Simulation summary

According to r2SCAN+rVV10, C₆H₁₀N₂S₂ [C2/c, no. 15] has an absolute value of eQV_zz/h at the sulfur nucleus of 34.8 MHz and a highest zero-field quadrupole resonance frequency of the S nuclei of 19.4 MHz.